DFT results

When the Te_Se defect in Ni3In2Se2 (R-3m) (substituted fraction x = 1/8) is calculated with optB86b-vdW, the electronic density of states near the Fermi level (within about 0.4 eV) is 0.526 states/eV per atom.
We ran r2SCAN on the Al_i⁰ defect in TiAl (P3m1) (40 atoms/cell) and found that its electronic density of states near the Fermi level (within about 0.4 eV) is 0.771 states/eV per atom.
When the v_N⁰ defect (site 1 of 2) in Y4ZnN3 (P6_3/mmc) (48 atoms/cell) is calculated with PBEsol, the electronic density of states near the Fermi level (within about 0.4 eV) is 0.498 states/eV per atom.
We ran r2SCAN on Ti2TaNbC3 (R3m) and found that its electronic density of states near the Fermi level (within about 0.4 eV) is 0.541 states/eV per atom.
We ran HSE06 on Mg2Au2Ag (P4/mbm) and found that its electronic density of states near the Fermi level (within about 0.4 eV) is 0.271 states/eV per atom.
We ran r2SCAN on C substituting for N in Sr6AuN (C2/m) (1 in 4) and found that its electronic density of states near the Fermi level (within about 0.4 eV) is 0.751 states/eV per atom.
We ran r2SCAN+SOC on Ta3W (P4/mmm) and found that its electronic density of states near the Fermi level (within about 0.4 eV) is 1.074 states/eV per atom.
We ran HSE03 on ZrTa2AlC2 (P6_3/mmc) (remark: doubtful: the average over energy may be far from the value at the Fermi level itself, and can even change the other way) and found that its electronic density of states near the Fermi level (within about 0.4 eV) is 0.249 states/eV per atom.
We ran HSEsol on ZrNbSe2Te2 (P2/m) and found that its electronic density of states near the Fermi level (within about 0.4 eV) is 0.422 states/eV per atom.
We ran HSE06 on the v_Si⁰ defect in Zr3FeAl3Si2 (P31m) (27 atoms/cell) and found that its electronic density of states near the Fermi level (within about 0.4 eV) is 0.400 states/eV per atom.
We ran r2SCAN+SOC on PdPt3Cu4 (Im-3m) (remark: doubtful: the average over energy may be far from the value at the Fermi level itself, and can even change the other way) and found that its electronic density of states near the Fermi level (within about 0.4 eV) is 1.053 states/eV per atom.
When Cd substituting for Zn in Mn4ZnN3 (P63/mmc) (16.7% Cd) is calculated with PBEsol, the electronic density of states near the Fermi level (within about 0.4 eV) is 0.605 states/eV per atom, the spin polarisation of the electronic states near the Fermi level is -18.65 %, the net spin magnetisation per cell is 50.33 μ_B and the largest on-site spin moment is 2.271 μ_B.
When the Sr_Ba defect in Ba2Pd3AuIn4 (C222) (substituted fraction x = 1/6) is calculated with MS-PBEl, the electronic density of states near the Fermi level (within about 0.4 eV) is 0.535 states/eV per atom.
When the Zn_i⁰ defect in SrPd2Zn (C2/m) (36 atoms/cell) is calculated with r2SCAN+SOC, the electronic density of states near the Fermi level (within about 0.4 eV) is 0.326 states/eV per atom.
When the Sb_Se defect (site 2 of 2) in NbSe2 (P6_3/mmc) (substituted fraction x = 1/32) is calculated with rVV10, the electronic density of states near the Fermi level (within about 0.4 eV) is 0.670 states/eV per atom.
We ran r2SCAN on the Au_Pd⁰ defect in Ca4Pd2Au (R-3m) (28 atoms/cell) and found that its electronic density of states near the Fermi level (within about 0.4 eV) is 0.512 states/eV per atom.